When Hg3CdSTe3 [Amm2] is calculated with GGA-PBEsol, the K_0 is 45 GPa. We ran PET-OMat-S (machine-learned potential) on SnGaPt10 [P-1] and found that its K_0 is 215 GPa. We ran GGA-PBEsol on Rh9V2Ti [P-3m1] and found that its K_0 is 279 GPa. When Al5P4Sb [R3m] is calculated with PET-MAD-S 1.6 (machine-learned potential), the K_0 is 73 GPa. When AlGaIn3As5 [Imm2] is calculated with PET-OMAD-S (machine-learned potential), the K_0 is 58 GPa. We ran GGA-PBEsol on TaSi2C3 [P3m1] and found that its K_0 is 214 GPa. We ran GGA-PBEsol on In4CuNi [P4/mmm] and found that its K_0 is 84 GPa. When Al3Co [P4/mmm] is calculated with BEEF-vdW, the K_0 is 109 GPa. We ran rVV10 on InGe2SbSe5 [P3m1] and found that its K_0 is 36 GPa. When Sc2ZnAl [P4/mmm] is calculated with HSE, the K_0 is 80 GPa. We ran GGA-PBEsol on Ti6Al3CN2 [Cm] and found that its K_0 is 156 GPa. We ran GGA-PBEsol on CdZr2C [P63/mmc] and found that its K_0 is 113 GPa. When Zn2GeSiSb4 [I-4] is calculated with MACE-MPA-0 (machine-learned potential), the K_0 is 49 GPa. We ran GGA-PBEsol on LaAuOS [Cmme] and found that its K_0 is 86 GPa. We ran GGA-PBEsol on V2TiTaN4 [Pmm2] and found that its K_0 is 330 GPa. When BiAl2SbO8 [Immm] is calculated with HSE12, the K_0 is 223 GPa. When AlGa2CuLa [Imm2] is calculated with GGA-PBEsol, the K_0 is 90 GPa. When Al5Nb [Amm2] is calculated with PET-OMAD-S (machine-learned potential), the K_0 is 102 GPa. When CdSr2Se2F2 [P-4m2] is calculated with GGA-PBEsol, the K_0 is 55 GPa. We ran GGA-PBEsol on Al3B2As5 [Imm2] and found that its K_0 is 90 GPa. We ran MACE-MPA-0+D3(BJ) (machine-learned potential) on diyttrium triselenide [R-3c] and found that its K_0 is 59 GPa. We ran PET-MAD-S 1.6 (machine-learned potential) on Al4CuTi [I4/mmm] and found that its K_0 is 75 GPa. When LiTl4F5 [I4/m] is calculated with GGA-PBEsol, the K_0 is 24 GPa. We ran GGA-PBEsol on LaZrSbO6 [P312] and found that its K_0 is 134 GPa. We ran GGA-PBEsol on CuLuGe [P63mc] and found that its K_0 is 107 GPa. When MgCa2Se3 [P-3m1] is calculated with GGA-PBEsol, the K_0 is 56 GPa. We ran GGA-PBEsol on HfScN [P-6m2] and found that its K_0 is 136 GPa. We ran MACE-MPA-0 (machine-learned potential) on AgZnPd10 [C2/m] and found that its K_0 is 139 GPa. We ran PET-MAD-S 1.6 (machine-learned potential) on Rb2IBrF2 [Cmcm] and found that its K_0 is 22 GPa. When NaSnAs [P63mc] is calculated with PBEsol+D3(BJ), the K_0 is 34 GPa. When Ni3W [Pm-3n] is calculated with EAM (force field), the K_0 is 187 GPa. We ran GGA-PBEsol on Hf2AlC MAX phase [P63/mmc] and found that its K_0 is 144 GPa.